Computed values

Calculations on a Si vacancy near the interface of SiO2 on the polar faces of 4H-SiC (model 4) (6.4 Å into the 4H-SiC from interface 2, the C face, (000-1), of 4H-SiC against SiO2, at a site bonded to 4 C) with DFT-r2SCAN (remark: one site in one model; the same calculation in HSE06 missed its lab check) yield a defect effective U parameter centered on charge state -2 of 0.37 eV and a defect effective U parameter centered on charge state -3 of 0.47 eV.